DFT results

transition-state theory on ωB97M-V//r²SCAN+rVV10 gives bis(ethylcyclopentadienyl)ruthenium adsorbed on a full inhibitor layer of (tert-butyl)(dimethylamino)dimethylsilane (bound by SiMe2(tBu)(NMe2) + H* → SiC6H15* + C2H7N; 0.7 per nm²) on methyl-functionalized amorphous SiO2 (model of SiOCH) with 2.8 Si-CH3/nm² and 1.4 OH/nm² (1.45 nm² supercell, gas pressure 10 Pa) (remark: not checked against measurements; one patch of a glass that a learned potential made; the slab may have a lower form; with estimated vibrations) a log10(θ) at adsorption-desorption equilibrium for the intact molecule, 250 °C, reactions ignored of -6.3.